Computed values

1. a-ZrO2-TiO2 (molar ratio 77:23): r²SCAN+rVV10 (remark: a learned potential made the glass; this method failed its lab check; its conductivities tend to be low) harmonic (Allen-Feldman) thermal conductivity at 100 K 0.506 W/m·K, harmonic (Allen-Feldman) thermal conductivity at 150 K 0.737 W/m·K, harmonic (Allen-Feldman) thermal conductivity at 200 K 0.903 W/m·K, harmonic (Allen-Feldman) thermal conductivity at 250 K 1.02 W/m·K, harmonic (Allen-Feldman) thermal conductivity at 400 K 1.20 W/m·K, harmonic (Allen-Feldman) thermal conductivity at 500 K 1.26 W/m·K
2. a-C14Si86 (2.503 g/cc): r²SCAN+rVV10 (remark: a learned potential made the glass; this method failed its lab check; its conductivities tend to be low) harmonic (Allen-Feldman) thermal conductivity at 600 K 0.823 W/m·K
3. a-Si0.89Ca0.11O1.22N0.45: r²SCAN+rVV10 (remark: a learned potential made the glass; this method failed its lab check; its conductivities tend to be low) harmonic (Allen-Feldman) thermal conductivity at 100 K 0.429 W/m·K, harmonic (Allen-Feldman) thermal conductivity at 150 K 0.626 W/m·K, harmonic (Allen-Feldman) thermal conductivity at 200 K 0.768 W/m·K, harmonic (Allen-Feldman) thermal conductivity at 250 K 0.873 W/m·K, harmonic (Allen-Feldman) thermal conductivity at 400 K 1.06 W/m·K, harmonic (Allen-Feldman) thermal conductivity at 500 K 1.13 W/m·K
4. a-Al2O3-MgO-SiO2 (molar ratio 66.7:25:8.3): r²SCAN+rVV10 (remark: a learned potential made the glass; this method failed its lab check; its conductivities tend to be low) harmonic (Allen-Feldman) thermal conductivity at 100 K 0.572 W/m·K, harmonic (Allen-Feldman) thermal conductivity at 150 K 0.906 W/m·K, harmonic (Allen-Feldman) thermal conductivity at 200 K 1.16 W/m·K, harmonic (Allen-Feldman) thermal conductivity at 250 K 1.35 W/m·K, harmonic (Allen-Feldman) thermal conductivity at 400 K 1.65 W/m·K, harmonic (Allen-Feldman) thermal conductivity at 500 K 1.75 W/m·K
5. a-PbO-ZrO2-Al2O3 (molar ratio 42.4:40:17.6): r²SCAN+rVV10 (remark: a learned potential made the glass; this method failed its lab check; its conductivities tend to be low) harmonic (Allen-Feldman) thermal conductivity at 600 K 0.748 W/m·K
6. a-Te38Ge31Sb23As8: r²SCAN+rVV10 (remark: a learned potential made the glass; this method failed its lab check; its conductivities tend to be low) harmonic (Allen-Feldman) thermal conductivity at 100 K 0.148 W/m·K, harmonic (Allen-Feldman) thermal conductivity at 150 K 0.155 W/m·K, harmonic (Allen-Feldman) thermal conductivity at 200 K 0.157 W/m·K, harmonic (Allen-Feldman) thermal conductivity at 250 K 0.158 W/m·K, harmonic (Allen-Feldman) thermal conductivity at 400 K 0.160 W/m·K, harmonic (Allen-Feldman) thermal conductivity at 500 K 0.160 W/m·K
7. a-Ge44Se31Te17As8: r²SCAN+rVV10 (remark: a learned potential made the glass; this method failed its lab check; its conductivities tend to be low) harmonic (Allen-Feldman) thermal conductivity at 100 K 0.164 W/m·K, harmonic (Allen-Feldman) thermal conductivity at 150 K 0.174 W/m·K, harmonic (Allen-Feldman) thermal conductivity at 200 K 0.178 W/m·K, harmonic (Allen-Feldman) thermal conductivity at 250 K 0.180 W/m·K, harmonic (Allen-Feldman) thermal conductivity at 400 K 0.183 W/m·K, harmonic (Allen-Feldman) thermal conductivity at 500 K 0.183 W/m·K
8. a-Te72Ge12Sb11Se5: r²SCAN+rVV10 (remark: a learned potential made the glass; this method failed its lab check; its conductivities tend to be low) harmonic (Allen-Feldman) thermal conductivity at 600 K 0.140 W/m·K